Calculated properties

At the ωB97X-D3(BJ) level, the gas-phase reaction WCl5 + Si(OSiH3)3 → WCl4 + SiCl(OSiH3)3 (second reactant: a molecular model of an E′ centre, which is a threefold Si with an unpaired electron; surface modeled: silica) shows a Hirshfeld partial charge on the W atom of the first product of 0.48 e, a length of the newly formed Si–Cl bond in the second product of 2.06 Å, a Mayer bond index for the Si-Cl bond formed in the second product of 1.12 and a reaction-site Si charge in product 2 (Hirshfeld partitioning) of 0.57 e.